First-principles data

| Crystal | Space group | Case | Functional | Remark | Result |
|---|---|---|---|---|---|
| monoclinic GaAlTe₃ | Cc, monoclinic | electrons in the conduction band | r2SCAN + spin-orbit coupling | The undoped crystal's own electrons and holes change the coefficient by 10 μV/K or more up to 10¹⁸ per cm³ at 900 K, and the second set's often at heavier doping and lower temperature too. Those values hang on the gap, and on giving electrons and holes the same relaxation time. r2SCAN usually makes a gap too narrow. HSE06 gives these bands a gap of 1.23 eV | maximum S²σ/τ at 300 K 4.3 ×10¹⁰ W/(m K² s); maximum S²σ/τ at 600 K 15 ×10¹⁰ W/(m K² s); maximum S²σ/τ at 900 K 31 ×10¹⁰ W/(m K² s) |
| AuN2Te | P-1 | electrons | r2SCAN + spin-orbit coupling | The undoped crystal's own electrons and holes change the coefficient by 10 μV/K or more up to 10¹⁸ per cm³ at 600 K and up to 10¹⁹ at 900 K, and the second set's often at heavier doping and lower temperature too. Those values hang on the gap, and on giving electrons and holes the same relaxation time. r2SCAN usually makes a gap too narrow. HSE06 gives these bands a gap of 1.13 eV | maximum S²σ/τ at 300 K 23 ×10¹⁰ W/(m K² s); maximum S²σ/τ at 600 K 48 ×10¹⁰ W/(m K² s); maximum S²σ/τ at 900 K 65 ×10¹⁰ W/(m K² s) |
| rhombohedral BiSbTe₃ | R3m, rhombohedral | electrons in the conduction band | HSE06 + spin-orbit coupling | - | maximum power factor per unit relaxation time (PF/τ) for Seebeck magnitudes ≥ 100 μV/K at 600 K 10 ×10¹⁰ W/(m K² s); maximum power factor per unit relaxation time (PF/τ) for Seebeck magnitudes ≥ 100 μV/K at 900 K 15 ×10¹⁰ W/(m K² s) |
| trigonal La₃Ga₅SiO₁₄ | P3, trigonal | electrons in the conduction band | r2SCAN + spin-orbit coupling | - | maximum S²σ/τ at 300 K 2.7 ×10¹⁰ W/(m K² s); maximum S²σ/τ at 600 K 7.3 ×10¹⁰ W/(m K² s); maximum S²σ/τ at 900 K 12 ×10¹⁰ W/(m K² s) |